Simulation summary

DFT (r2SCAN) gives Al2CrS4 (I-4) an ab-plane hole mass of 12 m₀ and a c-axis hole effective mass of 12 m₀.

DFT (r2SCAN) gives HfCoZn2 (Pmmn, #59) a largest local spin moment inside an integration sphere of 1.22 μ_B.

r2SCAN+rVV10 predicts that RbKAuI (R3m, #160) has an atomic volume of 41.8 Å^3/atom.

DFT (r2SCAN) gives V6Ru5Rh (C2/m, #12) a net magnetization of 0.00 μ_B/atom.

DFT (r2SCAN) gives WPdPt14 (P4/mmm, #123) a total DOS at the Fermi energy calculated with SOC of 1.11 per eV per atom.

DFT (r2SCAN) predicts that K2Ga4O7 (P-31m, #162) has a convex hull distance ΔE_hull of 0.0 meV atom⁻¹, a cohesive energy per atom of 4.60 eV atom⁻¹ and a density of 5.04 g/cm³.

DFT (r2SCAN) gives TlSr3RhO6 (R-3c, #167) a zz component of the Tl electric-field-gradient tensor in its principal axis system of -19.4 ×10²¹ V/m², an asymmetry parameter of the electric field gradient at Tl of 0.00, a zz component of the Sr electric-field-gradient tensor in its principal axis system of 4.00 ×10²¹ V/m², an asymmetry parameter of the electric field gradient at Sr of 0.67, a modulus of the strontium nuclear quadrupole coupling e²Qq/h of 29.5 MHz and a highest pure quadrupole resonance frequency of strontium of 4.73 MHz.

DFT (r2SCAN) gives HfZnSi (Pnma, #62) an average Bader volume of Hf of 14.6 Å3, an average Bader volume of Zn of 14.1 Å3 and an average Bader volume of Si of 18.8 Å3.

DFT (r2SCAN) gives Nd3NiGaS7 (P63, #173) a K0 of 63 GPa.

DFT (r2SCAN) gives K3Hg2SbO6 (C2/m, #12) a r2SCAN band gap before spin-orbit correction of 1.83 eV.

DFT (r2SCAN) gives Y2ScRhPd2Sn3 (Amm2, #38) an interband ε2 at 0.5 eV of 7.2, an interband ε2 at 0.75 eV of 4.7, an interband ε2 at 1 eV of 9.7, an interband ε2 at 1.25 eV of 26, an interband ε2 at 1.5 eV of 23 and an interband ε2 at 2 eV of 20.

DFT (r2SCAN) gives zirconium(IV) sulfide (Fd-3m, #227) a second-order elastic constant C11 of 71.7 GPa, a second-order elastic constant C12 of 29.8 GPa and a second-order elastic constant C44 of 37.8 GPa.